Simulation summary

When a (100)-oriented surface of O6PbSrTiZr [I-4, #82] (11.4 Å film) is calculated with HSE, the calculated energy band gap is 3.87 eV.